DFT results

We ran transition-state theory on HSE06-D3(BJ)//r2SCAN+rVV10 on the reaction N-H* + Mo(NMe2)4 → N-Mo(NMe2)3* + HNMe2 (Mo(NMe2)4 = tetrakis(dimethylamido)molybdenum) on a-Si₃N₄ with an areal density of 4.3 per nm² for NH₂ and 4.3 per nm² for NH (1.16 nm² surface unit cell, gas-phase pressure of 10 Pa) (remark: r2SCAN+rVV10 missed its lab check on sticking probabilities; its edge-sharing tetrahedra may be unusually reactive; one patch of a glass that a learned potential made; the adsorbed and transition states count from slightly different forms of the surface; the slab has a lower form) and found that its Arrhenius activation energy of the reaction from the adsorbed state (250 °C) is 0.71 eV and its log10 of the rate constant of the reaction from the adsorbed state in s⁻¹ (250 °C) is 5.1. We ran transition-state theory on optB88-vdW//r2SCAN+rVV10 on the reaction [Cl]* + Hf(NMe2)4 → NMe2* + [Cl]Hf(NMe2)3 (Hf(NMe2)4 = tetrakis(dimethylamido)hafnium) at a full inhibitor layer of trichloro(propyl)silane (bound by Si(nPr)Cl3 → SiC3H7* + 3 Cl*; 1.3 per nm²) on bare W(110) surface (1.48 nm² surface unit cell, gas-phase pressure of 10 Pa) (remark: not checked against measurements; from a constrained structure, not a true saddle; with estimated vibrations) and found that its Arrhenius activation energy of the reaction from the adsorbed state (250 °C) is 0.59 eV, its log10 of the rate constant of the reaction from the adsorbed state in s⁻¹ (250 °C) is 7.4 and its log10 of the reaction probability per collision (250 °C) is -1.7.